DFT results

amorphous indium zinc oxide with an atomic In:Zn ratio of 1:3, O atom (neighbours Zn at 2.04 Å (which has 4 O), Zn at 2.04 Å (5 O), In at 2.14 Å (6 O), In at 2.16 Å (6 O)), undefected host, quenched structure no. 3, broadening width 1 eV, energies corrected to reproduce the experimental peak in ZnO
functional: r²SCAN with a full core hole
remark: such values missed their lab check; a learned potential made the glass
E<sub>onset</sub> (O K-edge, σ = 0.25 Mb): 531.97 eV
centroid energy of the O K-edge absorption spectrum between 528 and 548 eV: 538.35 eV
oxygen K-shell absorption peak energy E<sub>p</sub> (only peak): 536.5 eV

low-density a-InGaZnO<sub>4</sub> model with ρ = 4.75 g·cm⁻³, O atom (neighbours Ga at 1.81 Å (which has 4 O), Ga at 1.86 Å (4 O), In at 2.08 Å (5 O)), undefected host, quenched structure no. 4, broadening width 1 eV, energies corrected to reproduce the experimental peak in ZnO
functional: r²SCAN with a full core hole
remark: such values missed their lab check; a learned potential made the glass
E<sub>onset</sub> (O K-edge, σ = 0.25 Mb): 532.64 eV
centroid energy of the O K-edge absorption spectrum between 528 and 548 eV: 538.70 eV
O K-edge NEXAFS peak position (1st of 3): 535.8 eV
energy position of oxygen K-edge XANES peak 2 of 3: 539.1 eV
E<sub>peak</sub> (O K-edge absorption, peak 3 of 3): 544.8 eV

glassy In<sub>2</sub>O<sub>3</sub>, O atom (neighbours In at 2.09 Å (which has 5 O), In at 2.12 Å (5 O), In at 2.21 Å (6 O)), undefected host, quenched structure no. 3, broadening width 1 eV, energies corrected to reproduce the experimental peak in ZnO
functional: r²SCAN with half a core hole
remark: such values missed their lab check; a learned potential made the glass
E<sub>onset</sub> (O K-edge, σ = 0.25 Mb): 530.61 eV
centroid energy of the O K-edge absorption spectrum between 528 and 548 eV: 537.81 eV
O K-edge NEXAFS peak position (1st of 2): 533.4 eV
energy position of oxygen K-edge XANES peak 2 of 2: 536.0 eV

amorphous InGaZnO_x (In/Ga/Zn molar ratio 2/1/1), O atom (neighbours Ga at 1.84 Å (which has 4 O), Zn at 1.92 Å (4 O), In at 2.17 Å (6 O), In at 2.59 Å (5 O); 2.63 Å from the defect) at an O vacancy (charge 0; the missing O was bonded to 2 In and 1 Ga; nearest metals In at 1.6 Å, In at 1.8 Å, In at 2.7 Å, Ga at 2.8 Å and Ga at 3.4 Å), 1 eV line broadening, absolute energy scale set by the measured peak of ZnO
functional: r²SCAN with half a core hole
remark: such values missed their lab check; a learned potential made the glass
E<sub>onset</sub> (O K-edge, σ = 0.25 Mb): 531.61 eV
centroid energy of the O K-edge absorption spectrum between 528 and 548 eV: 538.83 eV
O K-edge NEXAFS peak position (1st of 4): 534.0 eV
energy position of oxygen K-edge XANES peak 2 of 4: 535.6 eV
E<sub>peak</sub> (O K-edge absorption, peak 3 of 4): 543.2 eV
photon energy of the 4th of 4 absorption maxima at the oxygen K edge: 546.1 eV

amorphous InGaZnO_x (In/Ga/Zn molar ratio 10/1/1), O atom (neighbours In at 2.17 Å (which has 6 O), In at 2.23 Å (5 O), In at 2.23 Å (5 O), In at 2.27 Å (6 O)), undefected host, quenched structure no. 4, broadening width 1 eV, energies corrected to reproduce the experimental peak in ZnO
functional: r²SCAN with a full core hole
remark: such values missed their lab check; a learned potential made the glass
E<sub>onset</sub> (O K-edge, σ = 0.25 Mb): 531.00 eV
centroid energy of the O K-edge absorption spectrum between 528 and 548 eV: 538.27 eV
O K-edge NEXAFS peak position (1st of 2): 532.6 eV
energy position of oxygen K-edge XANES peak 2 of 2: 538.2 eV

amorphous indium gallium oxide with an atomic In:Ga ratio of 1:1, O atom (neighbours Ga at 1.84 Å (which has 4 O), In at 2.08 Å (5 O), In at 2.10 Å (5 O)), undefected host, quenched structure no. 3, broadening width 1 eV, energies corrected to reproduce the experimental peak in ZnO
functional: r²SCAN with a full core hole
remark: such values missed their lab check; a learned potential made the glass
E<sub>onset</sub> (O K-edge, σ = 0.25 Mb): 531.87 eV
centroid energy of the O K-edge absorption spectrum between 528 and 548 eV: 538.73 eV
O K-edge NEXAFS peak position (1st of 3): 533.1 eV
energy position of oxygen K-edge XANES peak 2 of 3: 538.8 eV
E<sub>peak</sub> (O K-edge absorption, peak 3 of 3): 546.6 eV

amorphous In-Ga-Zn oxide (In:Ga:Zn = 1:3:2), O atom (neighbours Zn at 2.00 Å (which has 5 O), Ga at 2.00 Å (5 O), Zn at 2.01 Å (4 O), Zn at 2.04 Å (5 O)), defect-free, quenched sample 4, rearranged to a lower form, 1 eV broadening, energy scale calibrated to ZnO's measured peak
functional: LAK with a full core hole on r²SCAN geometries
remark: such values missed their lab check; a learned potential made the glass
E<sub>onset</sub> (O K-edge, σ = 0.25 Mb): 532.13 eV
centroid energy of the O K-edge absorption spectrum between 528 and 548 eV: 538.80 eV
O K-edge NEXAFS peak position (1st of 3): 534.6 eV
energy position of oxygen K-edge XANES peak 2 of 3: 537.5 eV
E<sub>peak</sub> (O K-edge absorption, peak 3 of 3): 540.2 eV

amorphous InGaZnO_x (In/Ga/Zn molar ratio 2/2/1), O atom (neighbours In at 2.08 Å (which has 5 O), In at 2.13 Å (5 O), In at 2.13 Å (6 O)), undefected host, quenched structure no. 1, broadening width 1 eV, energies corrected to reproduce the experimental peak in ZnO
functional: r²SCAN with half a core hole
remark: such values missed their lab check; a learned potential made the glass
E<sub>onset</sub> (O K-edge, σ = 0.25 Mb): 530.82 eV
centroid energy of the O K-edge absorption spectrum between 528 and 548 eV: 538.32 eV
O K-edge NEXAFS peak position (1st of 2): 532.6 eV
energy position of oxygen K-edge XANES peak 2 of 2: 537.6 eV

amorphous InGaZnO_x (In/Ga/Zn molar ratio 1/3/6), mean spectrum of 8 random O atoms, undefected host, quenched structure no. 4, broadening width 1 eV, energies corrected to reproduce the experimental peak in ZnO
functional: r²SCAN with half a core hole
remark: such values missed their lab check; a learned potential made the glass
E<sub>onset</sub> (O K-edge, σ = 0.25 Mb): 532.07 eV
centroid energy of the O K-edge absorption spectrum between 528 and 548 eV: 538.92 eV
oxygen K-shell absorption peak energy E<sub>p</sub> (only peak): 537.7 eV

amorphous InGaZnO_x (In/Ga/Zn molar ratio 5/1/3), O atom (neighbours In at 2.12 Å (which has 6 O), In at 2.15 Å (5 O), In at 2.27 Å (6 O), In at 2.29 Å (6 O)), undefected host, quenched structure no. 4, broadening width 1 eV, energies corrected to reproduce the experimental peak in ZnO
functional: LAK with a full core hole on r²SCAN geometries
remark: such values missed their lab check; a learned potential made the glass
E<sub>onset</sub> (O K-edge, σ = 0.25 Mb): 531.15 eV
centroid energy of the O K-edge absorption spectrum between 528 and 548 eV: 538.50 eV
O K-edge NEXAFS peak position (1st of 3): 533.3 eV
energy position of oxygen K-edge XANES peak 2 of 3: 538.3 eV
E<sub>peak</sub> (O K-edge absorption, peak 3 of 3): 540.2 eV

amorphous indium gallium oxide with an atomic In:Ga ratio of 3:1, O atom (neighbours Ga at 1.88 Å (which has 4 O), In at 2.16 Å (6 O), In at 2.25 Å (5 O), In at 2.25 Å (6 O)), undefected host, quenched structure no. 3, broadening width 1 eV, energies corrected to reproduce the experimental peak in ZnO
functional: r²SCAN with half a core hole
remark: such values missed their lab check; a learned potential made the glass
E<sub>onset</sub> (O K-edge, σ = 0.25 Mb): 532.00 eV
centroid energy of the O K-edge absorption spectrum between 528 and 548 eV: 538.91 eV
O K-edge NEXAFS peak position (1st of 2): 536.0 eV
energy position of oxygen K-edge XANES peak 2 of 2: 538.7 eV

amorphous In-Ga-Zn oxide (In:Ga:Zn = 1:1:4), O atom (neighbours Ga at 1.83 Å (which has 4 O), Ga at 1.94 Å (5 O), Zn at 1.96 Å (4 O)), defect-free, quenched sample 2, 1 eV broadening, energy scale calibrated to ZnO's measured peak
functional: r²SCAN with a full core hole
remark: such values missed their lab check; a learned potential made the glass
E<sub>onset</sub> (O K-edge, σ = 0.25 Mb): 532.45 eV
centroid energy of the O K-edge absorption spectrum between 528 and 548 eV: 538.90 eV
O K-edge NEXAFS peak position (1st of 2): 534.4 eV
energy position of oxygen K-edge XANES peak 2 of 2: 537.7 eV

glassy Ga<sub>2</sub>O<sub>3</sub>, O atom (neighbours Ga at 1.80 Å (which has 4 O), Ga at 1.89 Å (6 O), Ga at 2.14 Å (6 O)), undefected host, quenched structure no. 4, broadening width 1 eV, energies corrected to reproduce the experimental peak in ZnO
functional: r²SCAN with a full core hole
remark: such values missed their lab check; a learned potential made the glass
E<sub>onset</sub> (O K-edge, σ = 0.25 Mb): 532.42 eV
centroid energy of the O K-edge absorption spectrum between 528 and 548 eV: 538.73 eV
O K-edge NEXAFS peak position (1st of 2): 534.6 eV
energy position of oxygen K-edge XANES peak 2 of 2: 538.9 eV

amorphous InGaZnO_x (In/Ga/Zn molar ratio 1/2/1), O atom (neighbours Zn at 1.87 Å (which has 3 O), Ga at 1.88 Å (5 O), Zn at 2.09 Å (4 O), In at 2.36 Å (6 O); 2.41 Å from the defect) at an O vacancy (charge +2; the missing O was bonded to 1 Ga and 3 Zn; nearest metals Zn at 2.2 Å, Zn at 2.4 Å, Ga at 2.7 Å, Zn at 2.9 Å and In at 3.5 Å), 1 eV line broadening, absolute energy scale set by the measured peak of ZnO
functional: r²SCAN with half a core hole
remark: such values missed their lab check; a learned potential made the glass
E<sub>onset</sub> (O K-edge, σ = 0.25 Mb): 532.34 eV
centroid energy of the O K-edge absorption spectrum between 528 and 548 eV: 539.16 eV
O K-edge NEXAFS peak position (1st of 3): 535.5 eV
energy position of oxygen K-edge XANES peak 2 of 3: 539.6 eV
E<sub>peak</sub> (O K-edge absorption, peak 3 of 3): 543.3 eV

amorphous InGaZnO_x (In/Ga/Zn molar ratio 4/2/3), O atom (neighbours Ga at 1.85 Å (which has 4 O), Ga at 1.85 Å (4 O), In at 2.21 Å (6 O)), undefected host, quenched structure no. 2, broadening width 1 eV, energies corrected to reproduce the experimental peak in ZnO
functional: r²SCAN with half a core hole
remark: such values missed their lab check; a learned potential made the glass
E<sub>onset</sub> (O K-edge, σ = 0.25 Mb): 532.56 eV
centroid energy of the O K-edge absorption spectrum between 528 and 548 eV: 539.12 eV
O K-edge NEXAFS peak position (1st of 3): 535.5 eV
energy position of oxygen K-edge XANES peak 2 of 3: 538.8 eV
E<sub>peak</sub> (O K-edge absorption, peak 3 of 3): 546.2 eV

amorphous In-Ga-Zn oxide (In:Ga:Zn = 3:1:2), O atom (neighbours In at 2.09 Å (which has 5 O), In at 2.16 Å (6 O), In at 2.19 Å (6 O); 3.59 Å from the defect) at an O vacancy (charge +2; the missing O was bonded to 2 In and 1 Ga; nearest metals Ga at 2.4 Å, In at 2.6 Å, Ga at 3.2 Å, In at 3.3 Å and Zn at 3.4 Å), 1 eV broadening, energy scale calibrated to ZnO's measured peak
functional: r²SCAN with half a core hole
remark: such values missed their lab check; a learned potential made the glass
E<sub>onset</sub> (O K-edge, σ = 0.25 Mb): 530.83 eV
centroid energy of the O K-edge absorption spectrum between 528 and 548 eV: 537.87 eV
O K-edge NEXAFS peak position (1st of 2): 533.6 eV
energy position of oxygen K-edge XANES peak 2 of 2: 538.7 eV

amorphous InGaZnO_x (In/Ga/Zn molar ratio 5/1/6), O atom (of a hydroxyl; neighbours In at 2.15 Å (which has 6 O), In at 2.19 Å (6 O), In at 2.37 Å (5 O); H at 0.971 Å; 0.97 Å from the defect) at interstitial H (charge +1; as a hydroxyl; nearest metals In at 2.6 Å, In at 2.6 Å, In at 2.7 Å, In at 2.8 Å and Zn at 3.5 Å), 1 eV line broadening, absolute energy scale set by the measured peak of ZnO
functional: LAK with a full core hole on r²SCAN geometries
remark: such values missed their lab check; a learned potential made the glass; includes a lasting rearrangement of the glass
E<sub>onset</sub> (O K-edge, σ = 0.25 Mb): 533.16 eV
centroid energy of the O K-edge absorption spectrum between 528 and 548 eV: 539.25 eV
O K-edge NEXAFS peak position (1st of 3): 535.5 eV
energy position of oxygen K-edge XANES peak 2 of 3: 539.8 eV
E<sub>peak</sub> (O K-edge absorption, peak 3 of 3): 543.4 eV

amorphous indium zinc oxide with an atomic In:Zn ratio of 1:1, mean spectrum of 8 random O atoms, undefected host, quenched structure no. 2, broadening width 1 eV, energies corrected to reproduce the experimental peak in ZnO
functional: r²SCAN with half a core hole
remark: such values missed their lab check; a learned potential made the glass
E<sub>onset</sub> (O K-edge, σ = 0.25 Mb): 531.06 eV
centroid energy of the O K-edge absorption spectrum between 528 and 548 eV: 538.23 eV
O K-edge NEXAFS peak position (1st of 2): 533.4 eV
energy position of oxygen K-edge XANES peak 2 of 2: 537.9 eV

amorphous InGaZnO_x (In/Ga/Zn molar ratio 1/1/2), O atom (of a hydroxyl; neighbours Zn at 1.97 Å (which has 4 O), In at 2.13 Å (6 O); H at 0.986 Å; 0.99 Å from the defect) at interstitial H (charge +1; as a hydroxyl; nearest metals Zn at 2.6 Å, In at 2.6 Å, In at 2.8 Å, Zn at 2.8 Å and Ga at 3.0 Å), 1 eV line broadening, absolute energy scale set by the measured peak of ZnO
functional: LAK with a full core hole on r²SCAN geometries
remark: such values missed their lab check; a learned potential made the glass
E<sub>onset</sub> (O K-edge, σ = 0.25 Mb): 532.93 eV
centroid energy of the O K-edge absorption spectrum between 528 and 548 eV: 539.38 eV
O K-edge NEXAFS peak position (1st of 3): 536.7 eV
energy position of oxygen K-edge XANES peak 2 of 3: 538.8 eV
E<sub>peak</sub> (O K-edge absorption, peak 3 of 3): 546.4 eV